Computed values

## intermetallic MgGa3 (P63/mmc), Cd dopant on a Mg site, 1/6 substitution
PET-MAD-S 1.6 (machine-learned potential) results
ΔE_sub: 0.7 eV

## ordered Ge0.25Si0.75O2 (P-4), Sb dopant on a Si site (site 2 of 2), 1/6 substitution
r²SCAN results
remark: doubtful: it includes the strain energy of another functional's geometry
ΔE_sub: 6.9 eV

## orthorhombic tridymite (silicon dioxide) (C2221), Al dopant on a Si site, 1/12 substitution
GGA-PBEsol results
ΔE_sub: 2.6 eV

## WSiC2 (P3m1), N dopant on a C site (next to 3 Si and 1 W), 1/18 substitution
MACE-MPA-0 (machine-learned potential) results
ΔE_sub: -1.6 eV

## Ta2NbC3 (tantalum niobium carbide) (P-3m1), Ti dopant on a Nb site, 1/4 substitution
DFT-LDA results
remark: doubtful: it includes the strain energy of another functional's geometry
ΔE_sub: -0.8 eV

## rhombohedral C3S, Cl dopant on an O site (site 6 of 9), 1/15 substitution
RPBE results
remark: doubtful: it includes the strain energy of another functional's geometry
ΔE_sub: 4.6 eV

## YSc4N5 (yttrium scandium nitride) (R-3m), O dopant on a N site (site 1 of 3), 1/15 substitution
SevenNet-l3i5 (machine-learned potential) results
ΔE_sub: -3.2 eV

## AgAlSSe (R3m), Sb dopant on a Se site, biaxially strained by +3% in the ordered crystal's own (0001) plane, 1 out of 7
GGA-PBEsol results
ΔE_sub: 1.1 eV

## L12 PtNi3 (Pm-3m), Pd substituting for Pt, 1 in 8
PET-OMat-S (machine-learned potential) results
ΔE_sub: 0.4 eV

## B1 hafnium mononitride, Ta dopant on a Hf site, 1/16 substitution
MACE-MPA-0 (machine-learned potential) results
ΔE_sub: 1.7 eV

## GeSiO4 (C2221), In substituting for Ge, 1 in 4
PBE+D3(BJ) results
remark: doubtful: it includes the strain energy of another functional's geometry
ΔE_sub: 3.4 eV

## Ca2Si3C (R32), P substituting for C, 1 in 4
PET-OMat-S (machine-learned potential) results
ΔE_sub: -1.6 eV

## ZrOsP (zirconium osmium phosphide) (P31m), S dopant on a P site (next to 6 Os and 3 Zr), 1/9 substitution
LAK results
remark: doubtful: it includes the strain energy of another functional's geometry
ΔE_sub: 1.4 eV

## In5GaAlN7 (indium gallium aluminum nitride) (Cm), Si dopant on a N site (site 2 of 7), 1/21 substitution
SevenNet-0 (machine-learned potential) results
ΔE_sub: 2.7 eV

## Zn2PBr (P3m1), Te substituting for P, 1 in 9
r2SCAN+rVV10 results
remark: doubtful: it includes the strain energy of another functional's geometry
ΔE_sub: 0.6 eV

## Al5P2As3 (Cm), Te substituting for As (site 3 of 3), 1 in 9
PET-MAD-S 1.6+D3(BJ) (machine-learned potential) results
ΔE_sub: 0.5 eV

## WGeSi (I4mm), Hf dopant on a W site, 1/9 substitution
GGA-PBE results
remark: doubtful: it includes the strain energy of another functional's geometry
ΔE_sub: -0.5 eV

## Mg2PCl (R3m), Se dopant on a Cl site, 1/7 substitution
GGA-PBE results
ΔE_sub: 0.4 eV

## Mg2Zn3S5 (R3m), Li substituting for Mg (site 2 of 2), 1 in 8
GGA-PBEsol results
ΔE_sub: 1.9 eV

## intermetallic LuScPt2Bi2 (R3m), Ag dopant on a Pt site (next to 4 Bi, 3 Lu and 1 Sc), 1/8 substitution
r²SCAN results
ΔE_sub: 2.6 eV

## yttrium hexaboride (Pm-3m), Sr dopant on an Y site, 1/8 substitution
MACE-MPA-0 (machine-learned potential) results
ΔE_sub: -0.3 eV

## TiRu3O8 (titanium ruthenium oxide) (Cmmm), N dopant on an O site (site 3 of 3), 1/16 substitution
GGA-PBEsol results
ΔE_sub: 1.7 eV

## CuGaS2 (R-3m), Sn substituting for Ga, 1 in 7
GGA-PBEsol results
ΔE_sub: 0.3 eV

## C11b HfPd2, Pt dopant on a Pd site, 1/18 substitution
r²SCAN results
ΔE_sub: -0.6 eV

## ordered W0.5Mo0.5SeTe (P-6m2), Ta dopant on a W site, 1/4 substitution
PET-OMAD-S (machine-learned potential) results
remark: doubtful: it includes the strain energy of another functional's geometry
ΔE_sub: -1.2 eV

## MgCuP (magnesium copper phosphide) (Pnma), Pb dopant on a Cu site, 1/8 substitution
GGA-PBE results
ΔE_sub: 3.3 eV

## YSc5In2N8 (yttrium scandium indium nitride) (R3m), S dopant on a N site (site 7 of 8), 1/24 substitution
r²SCAN results
ΔE_sub: 0.9 eV

## In3GaBr3 (Pm-3m), Sn substituting for Ga, 1 in 4
AM05 results
remark: doubtful: it includes the strain energy of another functional's geometry
ΔE_sub: -0.6 eV

## ordered Sc0.4In0.2Al0.4N (R3m), Pb dopant on an In site, 1/4 substitution
PET-OMAD-S (machine-learned potential) results
ΔE_sub: 2.5 eV

## GaSe, I substituting for Se in a sheet, 1 in 18
MS2 results
remark: doubtful: it includes the strain energy of another functional's geometry
ΔE_sub: 2.0 eV

## In2AlN3 (indium aluminum nitride) (P3m1), Sn dopant on an Al site (site 2 of 2), 1/6 substitution
GGA-PBE results
remark: doubtful: it includes the strain energy of another functional's geometry
ΔE_sub: 3.1 eV

## TaWMo2Se8 (tantalum tungsten molybdenum selenide) (P3m1), Br dopant on a Se site (site 5 of 8), 1/24 substitution
PBE+D3(BJ) results
ΔE_sub: -0.5 eV